Simulation summary

Task: estimate the DFT-r2SCAN result for Ga2 Mg1 O6 Te1(100) in C2/c, No. 15 (outermost layer Ga, subsurface O, from the bulk band edges).
Answer: ionization energy 6.13 eV

Task: estimate the r2SCAN with HSE06 band edges result for a chlorine-for-oxygen substitution in BeSeO3·H2O in P212121, No. 19 (Wyckoff position 4a (0.23, 0.42, 0.14)) (remark: further charges may be stable).
Answer: ZPL position for hole capture by a center of charge -1 3.50 eV, reorganization energy for hole capture by the q = -1 defect 1.09 eV, average phonon energy for hole capture in charge state -1 105 meV, classical barrier height E_b for nonradiative h⁺ capture at q = -1 1.33 eV, photoluminescence peak energy for radiative recombination of a valence-band hole with the defect in charge state -1 2.41 eV and FWHM at 300 K of the luminescence from hole capture by a centre of charge -1 0.81 eV

Q: What does DFT-r2SCAN give for O9 Ru3 Sr1(001) in P21/m, No. 11 (outermost layer a half layer of O, subsurface Ru2O2 and, on the other side, outermost layer a half layer of O, subsurface 2 O and Ru2O)?
A: The surface energy averaged over both terminations is 0.84 J m-2 and the directionally averaged mean tensile surface stress f is -1.1 N/m.

Q: What does r2SCAN with HSE06 band edges give for Ge on P's site in beta-CdP2 in P43212 (site 8b at 0.19 0.71 0.43)?
A: The spectral width of the emission at T = 300 K (e⁻ capture, initial q = 0) is 0.23 eV.

Task: estimate the DFT-r2SCAN result for La2 O9 Si3 in P63/m, No. 176.
Answer: nearest-neighbour Si–O distance 1.61 Å and nearest-neighbour La–O distance 2.39 Å

Task: estimate the r2SCAN with HSE06 band edges result for a nitrogen-for-oxygen substitution in Cd2 O1 Se1 in I-42d, No. 122 (in the growth environment that most promotes this defect).
Answer: ΔH_f (E_F = E_VBM + E_g/2) 2.95 eV

Task: estimate the DFT-r2SCAN result for C2 Pt1 U2(001) in I4/mmm, No. 139 (outermost layer a half layer of Pt, subsurface U).
Answer: shift of the outer Pt atoms toward the vacuum, relative to the slab midplane -0.18 Å

Q: What does DFT-r2SCAN give for Au1 La1(110) in Cmcm, No. 63 (outermost layer La, subsurface Au)?
A: The average surface stress (f_xx + f_yy)/2 (positive in tension) is 0.8 N/m.

Task: estimate the r2SCAN with HSE06 band edges result for iron in an interstitial position in Ge (germanium) (in the growth environment that most promotes this defect) (remark: further charges may be stable).
Answer: formation energy E_f of the defect with charge +3 for a Fermi level at the top of the valence band 3.25 eV, formation energy E_f of the defect with charge +2 for a Fermi level at the top of the valence band 2.58 eV, formation energy E_f of the defect with charge +1 for a Fermi level at the top of the valence band 2.27 eV, formation energy E_f of the defect with charge 0 for a Fermi level at the top of the valence band 2.72 eV and formation energy E_f of the defect with charge -1 for a Fermi level at the top of the valence band 4.04 eV

Q: What does r2SCAN+U give for C2 Ca1 Ni1 O6(01-12) in R-3, No. 148 (outermost layer C, subsurface O, from the bulk band edges)?
A: The E_vac − E_CBM is 3.47 eV.

Task: estimate the DFT-r2SCAN result for Ga1 Ir1 Pd1 Sn1 Sr1(100) in P4/nmm, No. 129 (outermost layer Ga1 Ir1 Pd1 Sn1 Sr1, subsurface Ga1 Ir1 Pd1 Sn1 Sr1).
Answer: shift of the outer Sr atoms toward the vacuum, relative to the slab midplane -0.09 Å, shift of the outer Ir atoms toward the vacuum, relative to the slab midplane -0.31 Å, shift of the outer Pd atoms toward the vacuum, relative to the slab midplane -0.30 Å, shift of the outer Ga atoms toward the vacuum, relative to the slab midplane 0.24 Å and shift of the outer Sn atoms toward the vacuum, relative to the slab midplane 0.21 Å

Q: What does r2SCAN+rVV10 give for the (101) facet of Rb2WS4 (rubidium tetrathiotungstate) in Pnma, No. 62 (outermost layer 2 S, subsurface Rb, from the bulk band edges)?
A: The E_vac − E_CBM is 3.47 eV.